1. H<sub>3</sub>O⁺-promoted acid hydrolysis of the Si–N bond at the Si(NH<sub>2</sub>)<sub>2</sub>-NH unit of the silicon nitride model ring Si(NH<sub>2</sub>)<sub>2</sub>NH(SiH<sub>2</sub>NH) in water, 3 further explicit waters, etchant at 1 mol/L, an alternative to the lowest path found, associative path: DLPNO-CCSD(T)/CBS//B3LYP-D4 plus ωB97M-V/SMD solvation (remark: this method missed its lab check; ωB97M-V's Si-N barriers are far below those from measured etch rates) Gibbs energy barrier at 25 °C (largest rise from the reactants or any minimum reached first) 27.9 kJ/mol
2. SiF<sub>3</sub>-NH<sub>2</sub> + H<sub>3</sub>O⁺ acid hydrolysis reaction in water (Si–N cleavage, silicon nitride cluster model), 3 further explicit waters, etchant at 1 mol/L, an alternative to the lowest path found, associative path: DLPNO-CCSD(T)/CBS//B3LYP-D4 plus ωB97M-V/SMD solvation (remark: this method missed its lab check; rough, as a constrained structure stands in for a saddle; a structure keeps a stray imaginary mode; probably too high, as the hydronium must stay beside the bond; ωB97M-V's Si-N barriers are far below those from measured etch rates) Gibbs energy barrier at 25 °C (largest rise from the reactants or any minimum reached first) 56.4 kJ/mol
3. hydrolysis of the Ge–Si bond in the SiGe cluster model Ge(OH)<sub>2</sub>F-SiH<sub>3</sub> by H2O in aqueous solution, 3 further explicit waters, in pure water, an alternative to the lowest path found, associative path: PBE0-D3(BJ)/SMD//B3LYP-D4 (remark: this method missed its lab check; the vibrations don't confirm a saddle; ωB97M-V's barriers for Ge and SiGe are far above those from measured etch rates) Gibbs energy barrier at 25 °C (largest rise from the reactants or any minimum reached first) 177.8 kJ/mol
4. cleavage of the Si–O bond by H<sub>2</sub>O<sub>2</sub> (O–O bond retained) in water for the Si(OSiH<sub>3</sub>)<sub>3</sub>-OH cluster model of SiO<sub>2</sub>, 3 further explicit waters, etchant at 1 mol/L, associative path: PBE0-D3(BJ)/SMD//B3LYP-D4 (remark: this method missed its lab check) Gibbs energy barrier at 25 °C (largest rise from the reactants or any minimum reached first) 84.0 kJ/mol, log10 of the Eyring rate per bond in s⁻¹ (25 °C, 1 mol/L of etchant) -1.9
5. reaction in which water breaks the Si-H bond of aqueous SiF<sub>3</sub>-H, 3 further explicit waters, in pure water, an alternative to the lowest path found, associative path: DLPNO-CCSD(T)/CBS//B3LYP-D4 plus ωB97M-V/SMD solvation (remark: this method missed its lab check; rough, as a constrained structure stands in for a saddle) Gibbs energy barrier at 25 °C (largest rise from the reactants or any minimum reached first) 78.4 kJ/mol
6. HF<sub>2</sub>⁻-mediated Ge–O bond scission in the GeO<sub>2</sub> model cluster Ge(OH)<sub>3</sub>-OGeH<sub>3</sub> in water, 3 further explicit waters, etchant at 1 mol/L, associative path: PBE0-D3(BJ)/SMD//B3LYP-D4 (remark: this method missed its lab check) Gibbs energy barrier at 25 °C (largest rise from the reactants or any minimum reached first) 41.7 kJ/mol, log10 of the Eyring rate per bond in s⁻¹ (25 °C, 1 mol/L of etchant) 5.5
7. OH⁻ attack on Si(OSiH<sub>3</sub>)(SiH<sub>3</sub>)<sub>2</sub>–H (molecular model of native silicon oxide) in water with rupture of the Si–H bond, 3 further explicit waters, etchant at 1 mol/L, associative path: ωB97M-V/C-PCM//B3LYP-D4 (remark: this method missed its lab check; rough, as its top isn't a saddle) Gibbs energy barrier at 25 °C (largest rise from the reactants or any minimum reached first) 43.1 kJ/mol, log10 of the Eyring rate per bond in s⁻¹ (25 °C, 1 mol/L of etchant) 5.2
8. H<sub>2</sub>F<sub>3</sub>⁻-mediated Si–O bond scission in the SiO<sub>2</sub> model cluster Si(OSiH<sub>3</sub>)F<sub>2</sub>-OSiH<sub>3</sub> in water, 3 further explicit waters, etchant at 1 mol/L, an alternative to the lowest path found, associative path: ωB97M-V/SMD//B3LYP-D4 (remark: this method missed its lab check) Gibbs energy barrier at 25 °C (largest rise from the reactants or any minimum reached first) 32.3 kJ/mol
9. Si–O bond cleavage in Si(OH)F<sub>2</sub>-OSiH<sub>3</sub> (a cluster model of SiO<sub>2</sub>) by HF together with H<sub>3</sub>O⁺ in aqueous solution, 3 further explicit waters, etchant at 1 mol/L, its parts already together, associative path: ωB97M-V/C-PCM//B3LYP-D4 (remark: this method missed its lab check) Gibbs energy barrier at 25 °C (largest rise from the reactants or any minimum reached first) 58.2 kJ/mol, log10 of the Eyring rate per bond in s⁻¹ (25 °C, 1 mol/L of preassociated etchant) 2.6
10. F⁻ attack on a SiH<sub>2</sub>(GeH<sub>3</sub>)-GeH<sub>3</sub> cluster representing SiGe with Si–Ge bond rupture in aqueous medium, 3 further explicit waters, etchant at 1 mol/L, associative path: r2SCAN-D4/SMD//B3LYP-D4 (remark: this method missed its lab check; ωB97M-V's barriers for Ge and SiGe are far above those from measured etch rates) Gibbs energy barrier at 25 °C (largest rise from the reactants or any minimum reached first) 78.8 kJ/mol, log10 of the Eyring rate per bond in s⁻¹ (25 °C, 1 mol/L of etchant) -1.0
11. aqueous-phase breaking of the Si-H bond of Si(OH)F<sub>2</sub>-H by the F⁻ ion, 3 further explicit waters, etchant at 1 mol/L, an alternative to the lowest path found, associative path: DLPNO-CCSD(T)/CBS//B3LYP-D4 plus ωB97M-V/SMD solvation (remark: this method missed its lab check) Gibbs energy barrier at 25 °C (largest rise from the reactants or any minimum reached first) 110.9 kJ/mol
12. the aqueous cleavage of the Si-N bond of Si(NH2)-NH at a corner of the cage Si4(NH)6, whose other corners bear H (a cluster model of silicon nitride) by HF2⁻, 3 further explicit waters, etchant at 1 mol/L, associative path: r2SCAN-D4/SMD//B3LYP-D4 (remark: this method missed its lab check; ωB97M-V's Si-N barriers are far below those from measured etch rates) Gibbs energy barrier at 25 °C (largest rise from the reactants or any minimum reached first) 32.8 kJ/mol, log10 of the Eyring rate per bond in s⁻¹ (25 °C, 1 mol/L of etchant) 7.1
13. OH⁻-mediated Si–O bond scission in the SiO<sub>2</sub> model cluster Si(OSiH<sub>3</sub>)(OH)F-OSiH<sub>3</sub> in water, 3 further explicit waters, etchant at 1 mol/L, associative path: ωB97M-V/SMD//B3LYP-D4 (remark: this method missed its lab check) Gibbs energy barrier at 25 °C (largest rise from the reactants or any minimum reached first) 59.3 kJ/mol, log10 of the Eyring rate per bond in s⁻¹ (25 °C, 1 mol/L of etchant) 2.4, log10 of the second-order Eyring rate constant per bond in L mol⁻¹ s⁻¹ (25 °C, dilute limit) 7.4
14. NH<sub>3</sub>-promoted Si–N hydrolysis of the silicon nitride model cluster Si(OH)<sub>3</sub>-NH<sub>2</sub> in water, 3 further explicit waters, etchant at 1 mol/L, associative path: LC-ωPBE-D3(BJ)/SMD//B3LYP-D4 (remark: this method missed its lab check; ωB97M-V's Si-N barriers are far below those from measured etch rates) Gibbs energy barrier at 25 °C (largest rise from the reactants or any minimum reached first) 43.2 kJ/mol, log10 of the Eyring rate per bond in s⁻¹ (25 °C, 1 mol/L of etchant) 5.2
15. Sn–O bond cleavage in Sn(CH<sub>3</sub>)(OH)<sub>2</sub>-OSn(OH)<sub>2</sub>CH<sub>3</sub> (tin-oxo photoresist cluster model) by HF in aqueous solution, 3 further explicit waters, etchant at 1 mol/L, an alternative to the lowest path found, a path on which the metal first binds the new group: ωB97M-V/SMD//B3LYP-D4 (remark: this method missed its lab check; rough, as a constrained structure stands in for a saddle; the metal has fewer neighbors than in many solids, so may react far more easily than its film; the metal may hold too few waters; ωB97M-V's barriers on metals are below measured ones; forms with a further bridge, which can be much lower, were left out) Gibbs energy barrier at 25 °C (largest rise from the reactants or any minimum reached first) 51.8 kJ/mol
16. two-HF pathway for In–O cleavage in the In(OH)<sub>2</sub>(H<sub>2</sub>O)-OIn(OH)<sub>2</sub>(H<sub>2</sub>O) model of In<sub>2</sub>O<sub>3</sub> in aqueous solution, 3 further explicit waters, etchant at 1 mol/L, its parts already together, an alternative to the lowest path found, a path on which the metal first binds the new group: r2SCAN-D4/SMD//B3LYP-D4 (remark: this method missed its lab check; the metal has fewer neighbors than in many solids, so may react far more easily than its film; the metal may hold too few waters; ωB97M-V's barriers on metals are below measured ones; forms with a further bridge, which can be much lower, were left out) Gibbs energy barrier at 25 °C (largest rise from the reactants or any minimum reached first) 39.5 kJ/mol
17. Si nitride Si-N bond cleavage by HF + H<sub>3</sub>O⁺ (Si(NH<sub>2</sub>)(OH)<sub>2</sub>-NHSiH<sub>3</sub> cluster, water as solvent), 3 further explicit waters, etchant at 1 mol/L, its parts already together, associative path: LC-ωPBE-D3(BJ)/SMD//B3LYP-D4 (remark: this method missed its lab check; probably overstates the barrier, as another protonated group would leave first; rough, as its top isn't a saddle; ωB97M-V's Si-N barriers are far below those from measured etch rates) Gibbs energy barrier at 25 °C (largest rise from the reactants or any minimum reached first) 26.1 kJ/mol, log10 of the Eyring rate per bond in s⁻¹ (25 °C, 1 mol/L of preassociated etchant) 8.2
18. wet-etch step in which aqueous OH⁻ cleaves SiH<sub>2</sub>F-H at the Si-H bond, 3 further explicit waters, etchant at 1 mol/L, associative path: ωB97M-V/SMD//B3LYP-D4 (remark: this method missed its lab check) Gibbs energy barrier at 25 °C (largest rise from the reactants or any minimum reached first) 59.0 kJ/mol, log10 of the Eyring rate per bond in s⁻¹ (25 °C, 1 mol/L of etchant) 2.5, log10 of the second-order Eyring rate constant per bond in L mol⁻¹ s⁻¹ (25 °C, dilute limit) 6.2
19. hydrolysis of the Ge–O bond in the GeO<sub>2</sub> cluster model Ge(OH)<sub>3</sub>-OGeH<sub>3</sub> by H2O in aqueous solution, 3 further explicit waters, in pure water, associative path: ωB97M-V/SMD//B3LYP-D4 (remark: this method missed its lab check) Gibbs energy barrier at 25 °C (largest rise from the reactants or any minimum reached first) 66.4 kJ/mol, log10 of the Eyring rate per bond in s⁻¹ (25 °C, in pure water) 1.2
20. the aqueous cleavage of the B-O bond of B(OH)F-OSi(OH)3 (a cluster model of borosilicate glass) by water, 3 further explicit waters, in pure water, associative path: ωB97M-V/SMD//B3LYP-D4 (remark: this method missed its lab check) Gibbs energy barrier at 25 °C (largest rise from the reactants or any minimum reached first) 29.0 kJ/mol, log10 of the Eyring rate per bond in s⁻¹ (25 °C, in pure water) 7.7
21. reaction of H<sub>2</sub>SO<sub>4</sub>(aq) with the low-k SiOCH model cluster Si(OSiH<sub>3</sub>)<sub>2</sub>(CH<sub>3</sub>)-OSiH<sub>3</sub> that cleaves the Si–O bond, 3 further explicit waters, etchant at 1 mol/L, its parts already together, associative path: ωB97M-V/SMD//B3LYP-D4 (remark: this method missed its lab check) Gibbs energy barrier at 25 °C (largest rise from the reactants or any minimum reached first) 82.3 kJ/mol, log10 of the Eyring rate per bond in s⁻¹ (25 °C, 1 mol/L of preassociated etchant) -1.6
22. hydrolysis of Si(OH)F<sub>2</sub>–OSiH<sub>3</sub> (a cluster mimicking SiO<sub>2</sub>) at the Si–O bond promoted by H<sub>2</sub>SO<sub>4</sub>(aq), 3 further explicit waters, etchant at 1 mol/L, its parts already together, associative path: ωB97M-V/C-PCM//B3LYP-D4 (remark: this method missed its lab check) Gibbs energy barrier at 25 °C (largest rise from the reactants or any minimum reached first) 52.2 kJ/mol, log10 of the Eyring rate per bond in s⁻¹ (25 °C, 1 mol/L of preassociated etchant) 3.6
23. Si–C bond cleavage in the low-k organosilicate cluster model Si(OSiH<sub>3</sub>)<sub>3</sub>–CH<sub>3</sub> by two HF molecules in aqueous solution, 3 further explicit waters, etchant at 1 mol/L, its parts already together, associative path: r2SCAN-D4/SMD//B3LYP-D4 (remark: this method missed its lab check) Gibbs energy barrier at 25 °C (largest rise from the reactants or any minimum reached first) 159.0 kJ/mol, log10 of the Eyring rate per bond in s⁻¹ (25 °C, 1 mol/L of preassociated etchant) -15.1
24. F⁻ attack on a Ge(OH)<sub>2</sub>F-SiH<sub>3</sub> cluster representing SiGe with Ge–Si bond rupture in aqueous medium, 3 further explicit waters, etchant at 1 mol/L, an alternative to the lowest path found, associative path: LC-ωPBE-D3(BJ)/SMD//B3LYP-D4 (remark: this method missed its lab check; ωB97M-V's barriers for Ge and SiGe are far above those from measured etch rates) Gibbs energy barrier at 25 °C (largest rise from the reactants or any minimum reached first) 181.5 kJ/mol